Simulation summary

Al3NPAs (P3m1), +1% biaxial strain in the (11-20) plane
functional: HSE
energy relative to the unstrained structure: 2.924 meV/atom
average in-plane stress (σ_xx + σ_yy)/2 (tensile > 0): 1.454 GPa

TaRu5Si4 (P4/mmm), at 2 GPa
functional: GGA-PBEsol
frequency of the lowest Γ-point optical mode (negative values denote imaginary frequencies): 43.47 1/cm

Zn5S3Te2 (I-4m2)
functional: r²SCAN
remark: without LO-TO splitting
top zone-centre optical mode: 303 1/cm

tantalum hafnium indium carbide TaHfInC (P-6m2), on the lattice of TaNbInC
functional: r2SCAN+SOC
mean density of states in a window of roughly ±0.2 eV centred on E_F: 0.292 states/eV per atom

Mg2Zn4Se3S2Te (P1)
functional: HSE
calculated band gap: 2.91 eV

CsKCd2SPo2 (Cm), +3.6% biaxial strain in the (001) plane
functional: rev-vdW-DF2
cell volume per atom: 38.9 Å3/atom

Ba-Mg-Cu compound BaMgCu2 (R-3m), on the lattice of BaMgAu2
functional: BEEF-vdW
mean density of states in a window of roughly ±0.2 eV centred on E_F: 0.557 states/eV per atom
average band velocity magnitude at E_F: 5.587 10⁵ m/s

cobalt nickel vanadium silicide CoNi3V2Si6 (Fmm2)
functional: GGA-PBEsol
calculated band gap: 0.00 eV